orthorhombic BaLaSr4 (Amm2, #38)
functional: r2SCAN+SOC
calculated band gap: 0.00 eV

trigonal Br6GeScTl (P312, #149), (11-20) surface, 3.5 Å thick film
functional: HSE06 hybrid DFT
mean nearest-neighbour distance: 2.549 angstrom
distance between the top and bottom atomic planes of the slab: 3.324 angstrom
min. internuclear distance: 2.422 angstrom

Fe9PtNi2 (P4/mmm), Cu substituting for Fe (next to 8 Fe), 1 in 18
functional: SOGGA
remark: doubtful: the cells may differ in a second way, such as a distortion that only some of them made, so their differences needn't come from the stated change
M_tot per cell: 42.61 μ_B

Si8CGe7 (Cm), neutral Ge-on-Si antisite (site 3 of 6), 32-atom cell, from the pure elements
functional: HSE06 hybrid DFT
remark: doubtful: it includes the strain energy of another functional's geometry
formation energy: 0.16 eV